Relaxed structures from a DFT study of interstitial H at the Ga core of the Lomer edge dislocation in GaP (F-43m)

They can include metastable forms and reference structures, such as a clean host or a free molecule. Learned potentials proposed many of the starting structures, and made any amorphous part.

The defect in the dipole's cell (Ga280HP280, charge +2, net moment 0.7 μB), relaxed in r2SCAN:
561
Lattice="19.1433 -19.3605 -1.9294 19.1434 19.3605 1.9258 0 0 15.4207" pbc="T T T"
Ga 19.166 -17.3 -0.002
P 17.364 -15.865 -0.003
P 21.182 -15.918 -0.003
Ga 19.661 -11.77 -0.004
Ga 23.497 -11.805 -0.004
Ga 15.914 -11.668 -0.003
Ga 12.149 -11.504 -0.002
P 25.495 -10.459 -0.003
P 21.597 -10.389 -0.003
P 10.209 -10.251 -0.001
P 14.08 -10.257 -0.003
P 17.824 -10.334 -0.003
Ga 8.286 -6.412 0
Ga 12.125 -6.413 -0.002
Ga 15.881 -6.306 -0.003
Ga 19.604 -6.223 -0.003
Ga 23.458 -6.21 -0.003
Ga 27.383 -6.128 -0.002
Ga 31.321 -6.128 -0.002
P 10.208 -5.163 0
P 6.454 -5.021 0.001
P 13.96 -5.02 -0.002
P 17.667 -4.839 -0.002
P 21.476 -4.827 -0.002
P 25.36 -4.771 -0.002
P 33.343 -4.771 -0.002
P 29.352 -4.657 -0.002
Ga 8.989 -1.187 -0.001
Ga 11.414 -1.189 0
Ga 5.312 -0.787 0
Ga 15.096 -0.787 -0.001
Ga 1.459 -0.713 0
Ga 18.954 -0.713 -0.002
Ga 22.839 -0.669 -0.002
Ga 35.865 -0.669 -0.003
Ga 26.787 -0.575 -0.002
Ga 31.918 -0.575 -0.003
P 18.781 -18.644 1.925
Ga 17.584 -14.506 1.924
Ga 21.396 -14.55 1.923
P 23.407 -13.202 1.924
P 19.543 -13.136 1.924
P 15.837 -12.991 1.925
Ga 10.208 -8.962 1.926
Ga 14.076 -8.967 1.924
Ga 17.833 -8.996 1.924
Ga 21.607 -9 1.924
Ga 25.489 -9.026 1.925
P 8.272 -7.703 1.926
P 12.146 -7.703 1.924
P 15.953 -7.622 1.924
P 19.697 -7.591 1.924
P 23.536 -7.614 1.925
P 27.42 -7.565 1.925
Ga 10.201 -3.883 1.924
Ga 6.561 -3.712 1.927
Ga 13.845 -3.711 1.923
Ga 17.477 -3.484 1.924
Ga 21.296 -3.453 1.925
Ga 25.23 -3.373 1.925
Ga 33.474 -3.374 1.925
Ga 29.353 -3.225 1.925
P 8.447 -2.433 1.925
P 11.961 -2.433 1.927
P 4.905 -2.128 1.926
P 15.505 -2.126 1.925
P 19.292 -2.063 1.926
P 23.15 -2.031 1.926
P 35.552 -2.031 1.924
P 27.156 -1.927 1.925
P 31.548 -1.926 1.925
Ga 7.858 1.839 1.921
Ga 12.549 1.838 1.922
Ga 3.882 2.016 1.926
Ga 16.529 2.015 1.926
Ga 20.392 2.06 1.926
Ga 24.178 2.12 1.926
Ga 34.526 2.121 1.924
Ga 27.702 2.577 1.925
Ga 31.002 2.577 1.925
P 10.207 2.984 1.926
P 5.989 3.33 1.926
P 14.423 3.327 1.928
P 18.376 3.44 1.928
P 22.196 3.494 1.927
P 25.759 3.775 1.926
P 32.944 3.775 1.924
P 29.352 4.125 1.925
Ga 8.271 7.417 1.926
Ga 12.144 7.417 1.927
Ga 16.061 7.554 1.927
Ga 19.898 7.588 1.927
Ga 23.646 7.692 1.926
Ga 27.412 7.856 1.925
P 10.208 8.881 1.927
P 14.064 8.901 1.927
P 17.961 8.969 1.928
P 21.735 9.025 1.927
P 25.481 9.103 1.927
Ga 16.102 13.15 1.927
Ga 19.954 13.136 1.927
Ga 23.675 13.053 1.927
P 18.082 14.533 1.927
P 21.89 14.52 1.927
P 10.207 -5.169 3.849
P 13.962 -5.025 3.849
Ga 8.993 -1.164 3.829
Ga 11.412 -1.165 3.83
Ga 15.103 -0.789 3.849
P 7.41 0.516 3.849
Ga 19.164 -17.3 3.852
P 17.362 -15.864 3.852
P 21.179 -15.915 3.851
Ga 19.661 -11.771 3.852
Ga 23.497 -11.805 3.852
Ga 15.914 -11.669 3.852
Ga 12.149 -11.505 3.853
P 25.495 -10.459 3.852
P 21.597 -10.389 3.852
P 10.209 -10.251 3.853
P 14.081 -10.258 3.851
P 17.824 -10.334 3.852
Ga 8.284 -6.418 3.853
Ga 12.126 -6.419 3.851
Ga 15.886 -6.311 3.851
Ga 19.606 -6.225 3.852
Ga 23.459 -6.211 3.852
Ga 27.383 -6.128 3.853
Ga 31.321 -6.128 3.853
P 6.451 -5.026 3.851
P 17.669 -4.841 3.851
P 21.477 -4.827 3.852
P 25.36 -4.771 3.852
P 33.343 -4.772 3.852
P 29.352 -4.657 3.853
Ga 5.304 -0.79 3.85
Ga 1.456 -0.714 3.854
Ga 18.957 -0.714 3.853
Ga 22.84 -0.67 3.853
Ga 35.864 -0.669 3.852
Ga 26.788 -0.575 3.853
Ga 31.917 -0.575 3.852
P 13 0.514 3.851
P 3.509 0.669 3.854
P 16.904 0.668 3.854
P 20.777 0.715 3.854
P 24.662 0.788 3.854
P 34.042 0.789 3.851
P 28.232 1.298 3.853
P 30.472 1.298 3.853
Ga 10.207 4.457 3.851
Ga 6.152 4.719 3.851
Ga 14.26 4.717 3.853
Ga 18.161 4.809 3.854
Ga 21.975 4.853 3.854
Ga 25.66 5.095 3.853
Ga 33.044 5.095 3.852
Ga 29.352 5.369 3.852
P 8.249 5.968 3.854
P 12.166 5.968 3.855
P 16.151 6.156 3.855
P 20.016 6.221 3.855
P 23.723 6.369 3.854
P 27.419 6.576 3.853
P 31.285 6.576 3.851
Ga 10.208 10.327 3.854
Ga 14.07 10.334 3.855
Ga 17.952 10.359 3.855
Ga 21.725 10.363 3.855
Ga 25.482 10.394 3.853
P 16.023 11.745 3.855
P 23.606 11.737 3.853
P 12.14 11.795 3.855
P 19.861 11.768 3.854
Ga 18.262 15.907 3.854
Ga 22.077 15.876 3.853
P 20.264 17.297 3.853
P 8.452 -2.463 5.736
P 11.956 -2.462 5.737
P 18.771 -18.642 5.781
Ga 21.396 -14.55 5.78
Ga 17.584 -14.506 5.78
P 23.407 -13.202 5.779
P 19.543 -13.137 5.78
P 15.837 -12.991 5.78
Ga 10.207 -8.965 5.781
Ga 14.079 -8.97 5.779
Ga 17.834 -8.997 5.78
Ga 21.607 -9 5.78
Ga 25.49 -9.026 5.78
P 8.27 -7.707 5.78
P 12.147 -7.707 5.778
P 15.954 -7.623 5.78
P 19.698 -7.591 5.78
P 23.536 -7.614 5.78
P 27.42 -7.565 5.78
Ga 10.203 -3.921 5.79
Ga 6.544 -3.729 5.781
Ga 13.863 -3.729 5.778
Ga 17.483 -3.489 5.778
Ga 21.298 -3.455 5.78
Ga 25.231 -3.374 5.78
Ga 33.473 -3.374 5.78
Ga 29.353 -3.225 5.78
P 4.9 -2.131 5.778
P 15.51 -2.13 5.777
P 19.295 -2.064 5.78
P 23.152 -2.032 5.781
P 35.55 -2.032 5.779
P 27.156 -1.927 5.78
P 31.547 -1.927 5.78
Ga 7.854 1.842 5.764
Ga 12.554 1.842 5.766
Ga 3.877 2.017 5.778
Ga 16.534 2.016 5.778
Ga 20.395 2.06 5.781
Ga 24.179 2.12 5.781
Ga 34.525 2.121 5.779
Ga 27.702 2.577 5.78
Ga 31.002 2.578 5.78
P 10.206 2.982 5.783
P 5.986 3.334 5.78
P 14.426 3.331 5.782
P 18.379 3.442 5.782
P 22.198 3.495 5.782
P 25.76 3.775 5.781
P 32.944 3.776 5.779
P 29.352 4.125 5.78
Ga 8.271 7.418 5.781
Ga 12.144 7.417 5.782
Ga 16.061 7.553 5.783
Ga 19.897 7.588 5.783
Ga 23.645 7.691 5.781
Ga 27.411 7.856 5.78
P 10.208 8.881 5.782
P 14.064 8.901 5.782
P 17.961 8.968 5.783
P 21.735 9.025 5.782
P 25.48 9.102 5.78
Ga 23.67 13.048 5.781
Ga 16.101 13.149 5.782
Ga 19.952 13.135 5.782
P 18.081 14.532 5.781
P 21.888 14.518 5.78
Ga 19.163 -17.3 7.709
P 17.362 -15.864 7.708
P 21.179 -15.915 7.708
Ga 19.661 -11.771 7.708
Ga 23.497 -11.805 7.708
Ga 15.914 -11.669 7.708
Ga 12.15 -11.505 7.709
P 25.495 -10.459 7.708
P 21.597 -10.389 7.707
P 10.209 -10.251 7.709
P 14.081 -10.258 7.708
P 17.824 -10.334 7.708
Ga 8.277 -6.429 7.711
Ga 12.133 -6.429 7.708
Ga 15.888 -6.312 7.708
Ga 19.607 -6.225 7.708
Ga 23.459 -6.211 7.708
Ga 27.383 -6.128 7.708
Ga 31.321 -6.128 7.708
P 10.207 -5.188 7.71
P 6.451 -5.028 7.711
P 13.961 -5.027 7.709
P 17.669 -4.841 7.708
P 21.477 -4.827 7.708
P 25.36 -4.771 7.708
P 33.343 -4.772 7.708
P 29.352 -4.657 7.708
Ga 8.669 -1.303 7.709
Ga 11.737 -1.303 7.71
Ga 5.246 -0.795 7.71
Ga 15.162 -0.794 7.709
Ga 1.44 -0.717 7.71
Ga 18.973 -0.716 7.709
Ga 22.845 -0.67 7.709
Ga 35.859 -0.67 7.707
H 10.205 -0.603 7.71
Ga 26.789 -0.575 7.708
Ga 31.916 -0.575 7.707
P 7.339 0.553 7.709
P 13.071 0.552 7.711
P 3.479 0.68 7.71
P 16.934 0.679 7.71
P 20.787 0.717 7.709
P 24.665 0.789 7.709
P 34.039 0.79 7.707
P 28.232 1.298 7.708
P 30.472 1.298 7.708
Ga 10.207 4.458 7.71
Ga 6.153 4.72 7.709
Ga 14.259 4.718 7.711
Ga 18.16 4.808 7.71
Ga 21.975 4.853 7.71
Ga 25.66 5.095 7.708
Ga 33.044 5.095 7.707
Ga 29.352 5.37 7.708
P 8.249 5.969 7.71
P 12.165 5.968 7.71
P 16.15 6.155 7.711
P 20.016 6.221 7.711
P 23.723 6.369 7.709
P 27.419 6.576 7.708
P 31.285 6.577 7.707
Ga 10.208 10.327 7.71
Ga 14.07 10.334 7.71
Ga 17.952 10.358 7.71
Ga 21.724 10.362 7.71
Ga 25.48 10.391 7.708
P 16.023 11.745 7.71
P 23.605 11.736 7.709
P 12.14 11.795 7.71
P 19.86 11.767 7.71
Ga 18.26 15.905 7.709
Ga 22.071 15.87 7.707
P 20.261 17.296 7.707
P 18.781 -18.644 9.636
Ga 17.584 -14.506 9.636
Ga 21.396 -14.55 9.637
P 23.406 -13.202 9.635
P 19.543 -13.136 9.635
P 15.837 -12.99 9.636
Ga 10.207 -8.965 9.638
Ga 14.079 -8.97 9.637
Ga 17.834 -8.997 9.636
Ga 21.607 -9 9.635
Ga 25.49 -9.026 9.635
P 8.27 -7.707 9.641
P 12.146 -7.707 9.639
P 15.954 -7.623 9.636
P 19.698 -7.591 9.636
P 23.536 -7.614 9.635
P 27.42 -7.565 9.636
Ga 10.203 -3.921 9.63
Ga 6.544 -3.729 9.642
Ga 13.864 -3.728 9.639
Ga 17.484 -3.489 9.638
Ga 21.299 -3.455 9.636
Ga 25.231 -3.374 9.636
Ga 33.473 -3.374 9.636
Ga 29.353 -3.225 9.636
P 4.901 -2.131 9.643
P 15.51 -2.13 9.642
P 19.295 -2.064 9.638
P 23.152 -2.032 9.636
P 35.55 -2.032 9.635
P 27.157 -1.927 9.636
P 31.547 -1.927 9.635
Ga 3.877 2.017 9.642
Ga 16.534 2.016 9.642
Ga 20.395 2.06 9.638
Ga 24.179 2.12 9.637
Ga 34.525 2.121 9.634
Ga 27.702 2.577 9.635
Ga 31.002 2.578 9.635
P 10.206 2.982 9.637
P 5.986 3.334 9.638
P 14.426 3.331 9.64
P 18.379 3.443 9.64
P 22.198 3.495 9.638
P 25.76 3.776 9.636
P 32.944 3.776 9.635
P 29.352 4.125 9.635
Ga 8.271 7.418 9.638
Ga 12.144 7.417 9.638
Ga 16.06 7.553 9.639
Ga 19.897 7.587 9.638
Ga 23.645 7.691 9.637
Ga 27.411 7.856 9.636
P 10.208 8.881 9.637
P 14.064 8.901 9.638
P 17.961 8.968 9.638
P 21.735 9.024 9.638
P 25.48 9.102 9.637
Ga 23.668 13.047 9.638
Ga 16.101 13.149 9.638
Ga 19.951 13.134 9.638
P 18.081 14.532 9.637
P 21.888 14.518 9.637
P 8.452 -2.462 9.683
P 11.956 -2.462 9.684
Ga 7.853 1.843 9.654
Ga 12.554 1.842 9.656
Ga 19.166 -17.299 11.564
P 17.364 -15.865 11.563
P 21.182 -15.918 11.563
Ga 19.661 -11.77 11.563
Ga 23.497 -11.805 11.563
Ga 15.914 -11.669 11.564
Ga 12.149 -11.505 11.564
P 25.495 -10.458 11.563
P 21.597 -10.389 11.563
P 10.209 -10.251 11.566
P 14.081 -10.258 11.564
P 17.824 -10.333 11.563
Ga 8.284 -6.418 11.568
Ga 12.126 -6.418 11.566
Ga 15.886 -6.311 11.564
Ga 19.606 -6.225 11.564
Ga 23.459 -6.211 11.563
Ga 27.383 -6.128 11.563
Ga 31.321 -6.128 11.563
P 10.207 -5.169 11.571
P 6.451 -5.026 11.571
P 13.962 -5.025 11.568
P 17.669 -4.841 11.565
P 21.477 -4.827 11.564
P 25.36 -4.771 11.563
P 33.343 -4.772 11.563
P 29.352 -4.657 11.563
Ga 8.993 -1.164 11.59
Ga 11.412 -1.165 11.59
Ga 5.305 -0.79 11.57
Ga 15.104 -0.789 11.569
Ga 1.456 -0.714 11.566
Ga 18.957 -0.714 11.565
Ga 22.84 -0.67 11.564
Ga 35.864 -0.669 11.562
Ga 26.788 -0.575 11.563
Ga 31.917 -0.575 11.563
P 7.41 0.516 11.569
P 13 0.513 11.571
P 3.509 0.669 11.566
P 16.904 0.668 11.566
P 20.778 0.716 11.565
P 24.662 0.788 11.564
P 34.042 0.789 11.562
P 28.232 1.298 11.563
P 30.472 1.298 11.563
Ga 10.207 4.457 11.569
Ga 6.152 4.719 11.567
Ga 14.26 4.717 11.569
Ga 18.161 4.809 11.567
Ga 21.975 4.853 11.566
Ga 25.66 5.095 11.564
Ga 33.044 5.096 11.562
Ga 29.352 5.37 11.563
P 8.248 5.968 11.565
P 12.166 5.968 11.566
P 16.151 6.156 11.567
P 20.016 6.221 11.567
P 23.723 6.369 11.565
P 27.419 6.576 11.564
P 31.285 6.577 11.562
Ga 10.208 10.327 11.565
Ga 14.07 10.334 11.565
Ga 17.952 10.358 11.566
Ga 21.724 10.362 11.566
Ga 25.479 10.391 11.566
P 16.023 11.745 11.565
P 23.604 11.736 11.566
P 12.14 11.795 11.565
P 19.86 11.767 11.566
Ga 18.26 15.905 11.565
Ga 22.072 15.87 11.567
P 20.261 17.296 11.565
P 18.782 -18.644 13.491
Ga 21.397 -14.551 13.49
Ga 17.585 -14.506 13.491
P 23.407 -13.203 13.49
P 19.544 -13.137 13.49
P 15.838 -12.991 13.491
Ga 10.208 -8.962 13.493
Ga 14.076 -8.966 13.491
Ga 17.832 -8.995 13.491
Ga 21.606 -9 13.49
Ga 25.49 -9.026 13.491
P 8.272 -7.703 13.495
P 12.145 -7.703 13.493
P 15.953 -7.622 13.492
P 19.697 -7.591 13.491
P 23.536 -7.614 13.491
P 27.42 -7.565 13.491
Ga 10.201 -3.884 13.495
Ga 6.562 -3.712 13.496
Ga 13.845 -3.711 13.492
Ga 17.478 -3.484 13.492
Ga 21.296 -3.453 13.491
Ga 25.23 -3.373 13.491
Ga 33.474 -3.374 13.491
Ga 29.353 -3.225 13.491
P 8.447 -2.433 13.493
P 11.961 -2.433 13.495
P 4.905 -2.128 13.495
P 15.505 -2.127 13.494
P 19.293 -2.063 13.492
P 23.151 -2.031 13.491
P 35.552 -2.031 13.49
P 27.156 -1.927 13.491
P 31.548 -1.926 13.49
Ga 7.858 1.839 13.498
Ga 12.549 1.837 13.499
Ga 3.882 2.016 13.494
Ga 16.529 2.015 13.494
Ga 20.392 2.06 13.492
Ga 24.178 2.12 13.492
Ga 34.526 2.121 13.489
Ga 27.702 2.577 13.491
Ga 31.002 2.577 13.49
P 10.206 2.984 13.494
P 5.989 3.33 13.492
P 14.423 3.327 13.495
P 18.376 3.44 13.494
P 22.196 3.494 13.493
P 25.759 3.775 13.491
P 32.944 3.775 13.49
P 29.352 4.125 13.49
Ga 8.271 7.417 13.493
Ga 12.144 7.417 13.494
Ga 16.061 7.554 13.494
Ga 19.897 7.588 13.494
Ga 23.645 7.691 13.493
Ga 27.411 7.856 13.491
P 10.208 8.881 13.493
P 14.064 8.901 13.493
P 17.961 8.969 13.494
P 21.735 9.025 13.494
P 25.48 9.102 13.494
Ga 23.671 13.048 13.494
Ga 16.101 13.149 13.493
Ga 19.952 13.135 13.493
P 18.081 14.532 13.493
P 21.888 14.518 13.494
P 7.419 0.513 15.419
P 12.991 0.51 15.422
P 3.512 0.669 15.42
P 16.901 0.667 15.421
P 20.776 0.715 15.42
P 24.661 0.788 15.419
P 34.042 0.789 15.417
P 28.232 1.298 15.418
P 30.472 1.298 15.418
Ga 10.207 4.457 15.42
Ga 6.153 4.717 15.419
Ga 14.259 4.715 15.421
Ga 18.16 4.807 15.421
Ga 21.975 4.853 15.421
Ga 25.66 5.095 15.419
Ga 33.044 5.095 15.417
Ga 29.352 5.369 15.418
P 8.248 5.969 15.42
P 12.166 5.968 15.421
P 16.15 6.155 15.422
P 20.015 6.22 15.421
P 23.722 6.369 15.42
P 27.419 6.576 15.419
P 31.285 6.576 15.418
Ga 10.208 10.327 15.42
Ga 14.07 10.334 15.421
Ga 17.952 10.359 15.421
Ga 21.726 10.364 15.421
Ga 25.482 10.394 15.42
P 16.023 11.745 15.421
P 23.606 11.737 15.422
P 12.14 11.795 15.42
P 19.861 11.768 15.421
Ga 18.263 15.907 15.42
Ga 22.077 15.876 15.421
P 20.264 17.297 15.419
